Simulation summary

r2SCAN run on zinc-blende InP (F-43m), Si on In's site next to a vacancy of P, charge 0 (remark: the vacancy's electrons may be shared out unevenly) finished: mean Bader charge on 2 P atoms at 4.2 Å from the defect centre = -0.81 e, mean Bader charge on 3 In atoms at 4.3 Å from the defect centre = 0.82 e, mean Bader charge on 2 P atoms at 4.3 Å from the defect centre = -0.81 e
r2SCAN run on zinc-blende GaP, Ga vacancy defect next to a H interstitial defect, charge -2, atom: P with 3 Ga at 2.31 to 2.32 Å, 2.2 Å from the defect finished: P Bader charge q (ground state) = -0.71 e, P Bader charge variation ΔQ with respect to the perfect lattice = 0.09 e